Simulation summary

| crystal | space group | system | theory | remark | result |
|---|---|---|---|---|---|
| SiO2 on 4H-SiC(1-100) | - | O atom (bonded to 2 Si at 1.63 to 1.65 Å with an angle of 123°; 3.4 Å from the defect's centre; 0.3 Å into the amorphous SiO2 from the interface) at interstitial H (charge 0; spin moment 1 μB; 0.1 Å into the 4H-SiC from the interface) in a stack | r²SCAN ΔSCF on HSE06 geometries | atoms' shifts narrowly missed their lab check; one small model of the interface; the mean of any spin-split line | O 1s binding energy shift with respect to the same atom without the defect -0.01 eV |
| crystalline Si(001) with a nitrided SiO₂ overlayer | - | regular Si-Si bond with added H and OH (charge 0; 1.0 Å into the Si from the interface; nearest its centre are O at 1.0 Å, H at 1.4 Å and Si at 1.5 Å) in a stack | PBEsol on HSE06 geometries | atoms' shifts narrowly missed their lab check; one small model of the interface | defect-induced initial-state ΔEB(Si 2p) for one atom at a distance of 3.0 Å from the defect center 0.04 eV; defect-induced initial-state ΔEB(Si 2p) for one atom at a distance of 3.5 Å from the defect center 0.08 eV; defect-induced initial-state ΔEB(N 1s) for one atom at a distance of 3.5 Å from the defect center -0.04 eV; defect-induced Si 2p XPS binding energy shift in the initial-state approximation for the one atom of the lower-valued of 2 types located 3.7 Å from the center of the defect -0.08 eV; defect-induced ΔEB(Si 2p) (initial state, one atom 3.7 Å from the defect center, higher of 2 distinct values there) 0.17 eV; defect-induced initial-state ΔEB(Si 2p) for one atom at a distance of 3.8 Å from the defect center 0.01 eV |
| ferromagnetic Ni(100) with subsurface interstitial H | - | areal hydrogen concentration 1.8 nm⁻², lowest-energy configuration with the atom 2.15–4.3 Å below the surface | rev-vdW-DF2 | - | maximum host-atom displacement 0.06 Å; lattice distortion energy of the host 0.07 eV |
| amorphous indium zinc oxide with an atomic In:Zn ratio of 1:1 | - | O atom (bonded to 4 In; 3.80 Å from the defect) at interstitial H (charge +1; as a hydroxyl; nearest metals Zn at 2.5 Å, Zn at 2.5 Å, In at 2.7 Å, In at 3.0 Å and In at 3.0 Å) | DFT (r2SCAN) | not checked against measurements; a learned potential made the glass; without the cell's charged background, about 0.2 eV higher per unit of positive charge; with the core hole its sign may differ | ΔEB(O 1s, initial state) with respect to the pristine-film O average 0.48 eV; initial-state O 1s core-level binding energy shift relative to the same atom in the defect-free structure -0.03 eV |
| AlAs | F-43m | Al recoil, 4-fold coordinated by As, 144 atoms in the cell, 0 K, knock-on direction ≈3° from [100] and 53° from an outward bond vector, As atom 4.3 Å ahead and 1.8 Å off that line | r²SCAN molecular dynamics | - | maximum kinetic energy of any atom other than the PKA at a recoil energy of 6.91 eV 1.3 eV; maximum kinetic energy of any atom other than the PKA at a recoil energy of 8.29 eV 1.1 eV; maximum kinetic energy of any atom other than the PKA at a recoil energy of 9.95 eV 1.2 eV; maximum kinetic energy of any atom other than the PKA at a recoil energy of 11.9 eV 1.5 eV; maximum kinetic energy of any atom other than the PKA at a recoil energy of 14.3 eV 1.7 eV; maximum kinetic energy of any atom other than the PKA at a recoil energy of 17.2 eV 3.4 eV |
| uncovered (100) face of Si₀.₅Ge₀.₅, reconstructed into asymmetric dimers with primitive (2×2) periodicity | - | surface Si atom (bonded to 2 Si and Ge, and to Cl and Ti of the adsorbate; 0.7 Å below the adsorbate-free surface's top heavy atom) beside reacted TiCl4 (split into Cl3Ti (on Ge and Si) and Cl (on Si)), coverage = 0.82/nm2 | PBEsol ΔSCF on r²SCAN+rVV10 geometries | its lab check passed, but had no case like this; one random arrangement of the alloy; other products may be lower | Si 2p3/2 core-level binding energy (CLBE, from the surface's pre-adsorption vacuum level, aligned to one measured peak) 105.03 eV; Si 2p3/2 BE shift from the substrate signal 0.73 eV |
| zinc-blende InP | F-43m | Be on In's site next to interstitial H, charge 0, atom: Be with 3 P at 2.15 Å, part of the defect | DFT (r2SCAN) | - | QTAIM atomic charge of Be in the ground state 1.57 e |
| pristine platinum (111) substrate | - | surface Pt atom (bonded to 9 Pt, and to Co of the adsorbate; level with the adsorbate-free surface's top heavy atom) beside the adsorbed product of the step CCTBA → CO* + C11H10Co2O5* (CCTBA dissociates at its Co-C bond), coverage = 0.94/nm2 | PBEsol ΔSCF on r²SCAN+rVV10 geometries | its lab check passed, but had no case like this; the program warned about the relaxation's electronic state; the product may have lower forms | Pt 4f7/2 BE (vs. EF, one-point calibration to experiment) 70.94 eV; Pt 4f7/2 BE shift from the substrate signal -0.12 eV |
| rhombohedral BaTiO3 | R3m | interstitial Na, in the growth that favours it most, with chemical potentials relative to the elements of 0 eV for Na | r²SCAN with HSE06 band edges | a lower state may be missing; not checked against measurements | formation energy in the +1 charge state with the Fermi level at the valence band maximum -0.18 eV; defect formation enthalpy with the Fermi energy at midgap 1.80 eV |
| individual Mn atom on an uncovered InAs(110) substrate | - | - | r²SCAN+rVV10 | this method missed its lab check on metal adatoms; a lower site may have been missed; the adatom is metastable, as it's lower once it enters or rearranges the surface | adsorption energy relative to the free atom (negative = bound) -2.363 eV |
| aqueous cleavage of the Si-Si bond of SiH₂-Si on an edge of a ten-atom silicon cage capped with H, as on a (100) face (a cluster model of silicon), by HF with H₃O⁺ | - | adduct-free direct pathway, 1 M etchant as a preformed complex, 3 added explicit waters | ωB97M-V/C-PCM//B3LYP-D4 | this method missed its lab check | G(reactant complex) − G(separated reactants) at 25 °C 39.7 kJ/mol; transition-state free energy relative to infinitely separated reactants at 25 °C (Si–F bond forms as Si–Si bond breaks, with 4 H transfers) 150.8 kJ/mol; Gibbs free energy of the product complex relative to the separated reactants at 25 °C -26.7 kJ/mol |
| RhCl(PF₃)₂(ads) → RhCl(PF₃)(ads) + PF₃(ads) on B-covered Rh(211), initial B coverage 11.2 atoms nm⁻² | - | supercell area of 1.78 nm² | r²SCAN+rVV10//rev-vdW-DF2 | the same calculation in rev-vdW-DF2 missed its lab check on clean surfaces' barriers; the surface itself rearranges; a bond is so stretched that an adsorbate may be little more than its pieces; it may split as it lands; the slab's lower magnetic state isn't used | activation energy from the adsorbed reactant 0.11 eV |
| Ga on Al's site near the interface of amorphous Al2O3 on amorphous InGa3Zn2O8 | - | 5.1 Å into the amorphous Al2O3 from interface 1, at a site bonded to 6 O | DFT (r2SCAN) | one site in one model; shallow levels aren't counted | stable charge state q at EF = EV (amorphous InGa₃Zn₂O₈) 1 e; equilibrium defect charge in the n-type limit, EF = EC of amorphous InGa₃Zn₂O₈ 0.00 e |
| parallel bilayer of Sb2Te3 in AbCaB BcAbC stacking | - | stacking written from the bottom layer up, anion sites capitalized | r²SCAN+rVV10 | not checked against measurements | energy relative to AbCaB CaBcA stacking 134.83 meV per unit cell; d_int (distance between the layers' facing atomic planes) 3.963 Å |
| gas-phase reaction GeH₄ + CH₃CH(CH₃)OH → GeH₃OCH(CH₃)₂ + H₂ | - | - | transition-state theory with Eckart tunneling on r²SCAN-D4//ωB97X-D3(BJ) | the same calculation in ωB97M-V missed its lab check on rates | decadic logarithm of the reaction rate constant in cm³ per molecule per second at 100 °C in the high-pressure limit -35.7; decadic logarithm of the reaction rate constant in cm³ per molecule per second at 200 °C in the high-pressure limit -31.1; decadic logarithm of the reaction rate constant in cm³ per molecule per second at 300 °C in the high-pressure limit -28.0; decadic logarithm of the reaction rate constant in cm³ per molecule per second at 400 °C in the high-pressure limit -25.8 |
| HO₂⁻ (O-O intact) cleavage of the Ti-N bond of TiF₃-NHTi(OH)₃ in aqueous solution, a cluster model of the oxidised surface of Ti nitride | - | pathway with the entering group first bound to the metal, at 1 M etchant with 3 more explicit waters | ωB97M-V/SMD//B3LYP-D4 | this method missed its lab check; the change with temperature is unreliable; the metal has fewer neighbors than in many solids, so may react far more easily than its film; the metal may hold too few waters; ωB97M-V's barriers on metals are below measured ones; forms with a further bridge, which can be much lower, were left out | ΔG‡ at 80 °C (maximum rise in G from the reactants or any prior minimum) 34.3 kJ/mol; log10 of the per-bond transition state theory rate in s⁻¹ at 80 °C in 1 M etchant 7.8 |
| fluorinated wurtzite ZnO(10-10) with 11.9 F per nm² | - | surface Zn atom (bonded to 3 F and O, and to Cl of the adsorbate; 1.4 Å below the adsorbate-free surface's top heavy atom) beside reacted SiH2Cl2 (split into ClFH2Si (with F from the slab, with no bond to the surface) and Cl (on Zn)), coverage = 0.75/nm2 | r²SCAN ΔSCF on r²SCAN+rVV10 geometries | its lab check passed, but had no case like this; the surface is metastable, as it has a lower form; other products may be lower | Zn 2p3/2 BE shift from the substrate signal 0.86 eV; initial-state component of the Zn 2p3/2 binding energy shift with respect to the substrate line 0.20 eV; Zn 2p3/2 core-level shift from the substrate line (final-state part only) 0.66 eV |
| amorphous In-Zn oxide (In:Zn = 1:5) | - | O atom (bonded to 1 In and 3 Zn; 3.04 Å from the defect) at an O vacancy (charge +2; the missing O was bonded to 2 In and 2 Zn; nearest metals In at 2.4 Å, In at 2.5 Å, Zn at 2.6 Å, Zn at 2.6 Å and Zn at 3.4 Å) | LAK on r²SCAN geometries | such values missed their lab check; a learned potential made the glass | oxygen-17 quadrupolar coupling C_Q 1.68 MHz |
| β-Si₃N₄(0001) terminated with 6.0 NH₂ and 6.0 NH groups per nm² | - | reaction N-Zr(C5H5)(NH2)(NMe2)* + NH3 → N-Zr(C5H5)(NH2)2* + HNMe2 (co-reactant's ligand exchange; following N-H* + ZrCp(NMe2)3 → N-Zr(C5H5)(NMe2)2* + HNMe2 and then N-Zr(C5H5)(NMe2)2* + NH3 → N-Zr(C5H5)(NH2)(NMe2)* + HNMe2; the grafted Zr is bonded to one NH of the surface), cell area 1.50 nm² | HSE06-D3(BJ)//r²SCAN+rVV10 | - | post-reaction slab LUMO (vs. vacuum, any volatile product removed) -0.83 eV |
| (101)-oriented alpha-cristobalite SiO₂ with 4.9 Q3 Si-OH surface sites per nm² | - | band of the Si-O stretch of O bonded to Al and Si (mixed with the bend of OH bonded to Al and Si; one mode per cell) at the reacting site after the step O-SiMe3* + AlMe2(OiPr) → O-AlMe(OiPr)* + SiMe4 (earlier: SiMe3(NMe2) binds at O-H and loses NMe2 as HNMe2), 1.6 nm² surface cell | DFT (PBEsol) | such values missed their lab check in r2SCAN+rVV10; the product may have lower forms | harmonic frequency 1086 cm^-1 |
| Ge(111) surface with each topmost Ge atom bonded to one H atom | - | etch step (*Ge)GeH3 + H2O(g) → *GeH + GeH3(OH)(g) (H2O breaking the last Ge-Ge back bond), cell area 1.25 nm² | r²SCAN+rVV10 | - | difference in outward supercell dipole between the transition state and the starting surface (TS minus surface) 0.44 e Å; transition-state Hirshfeld charge of the reacting oxygen atom -0.16 e; transition-state Hirshfeld charge of the reacting hydrogen atom 0.10 e; change in outward dipole moment per cell after the reaction step and removal of any gaseous product, relative to the surface before the step -0.01 e Å |
| amorphous In-Ga-Zn oxide (In:Ga:Zn = 5:1:6) | - | O vacancy with one H 2.7 Å away (charge 0; as H on metal; the missing O was bonded to 1 In and 3 Zn; the metals nearest to the vacant site are Zn at 1.9 Å, Zn at 2.0 Å, In at 2.2 Å, Zn at 2.2 Å and Zn at 3.1 Å) | hybrid DFT (HSE06) | not checked against measurements; a learned potential made the glass; it may ionize in a larger cell | energy relative to the average of the states with one more and one fewer electron (positive means this form is never stable) 1.02 eV |
| the gas-phase abstraction MoOCl3 + SiCl3 → MoOCl2 + SiCl4 | - | - | ωB97M-V//ωB97X-D3(BJ) | this method missed its lab check on activation energies | Δ‡H at 298 K (triplet PES, referenced to separated reactants) -50.4 kJ/mol |
| VN | P-6m2 | dissolved Zn, rich limits set by the pure elements or spontaneous vacancies, ignoring other compounds | RPBE on r²SCAN geometries | not checked against measurements; a structure wasn't relaxed in its final electronic state | V-rich equilibrium activation enthalpy of interstitial diffusion, with its most stable site as the zero of energy 7.20 eV; N-rich equilibrium activation enthalpy of interstitial diffusion, with its most stable site as the zero of energy 9.15 eV |